{"formula": "MoIrNiZn", "sg": "I-4m2, #119", "xc": "DFT (r2SCAN)", "mass per unit volume [g/cc]": 12.83, "average nearest-neighbor distance [Å]": 2.649, "unit-cell parameter a [Å]": 3.805, "unit cell dimension c [Å]": 7.372, "mean distance d_avg of the 12 nearest atoms from the Mo site [Å]": 2.663}
{"formula": "Rb2HfBr4I2", "sg": "C2/m, #12", "xc": "hybrid DFT (HSE06)", "heat of formation [eV/atom]": -1.72}
{"formula": "TiSn2Se6", "sg": "C2/m, #12", "xc": "r2SCAN+D3(BJ)", "cell volume per atom [Å3/atom]": 25.1}
{"formula": "Rb2KNa3F6", "sg": "C2", "xc": "PET-MAD-S 1.6 (machine-learned potential)", "remark": "doubtful: the cell and its end members may not have kept one structure", "excess enthalpy over a mechanical mixture of Immm RbNa2F3 and Immm RbK2F3 [meV/atom]": 18.54}